Calculated properties

* bare RuAl(110), surface Ru atom (bonded to 6 Al and 4 Ru, and to W and Cl of the adsorbate; 0.2 Å above the adsorbate-free surface's top heavy atom; one of 2 alike) beside reacted WCl6 (split into Cl4W (on Al and Ru) and 2 × Cl (on Al and Ru)), coverage 1.00 per nm²: r²SCAN ΔSCF on r²SCAN+rVV10 geometries (remark: its lab check passed, but had no case like this; other products may be lower) EB(Ru 3d5/2) − EB(substrate Ru 3d5/2) 0.84 eV, Ru 3d5/2 BE shift from the substrate line (initial-state part only) 0.82 eV, final-state term of ΔEB(Ru 3d5/2) relative to the substrate peak 0.02 eV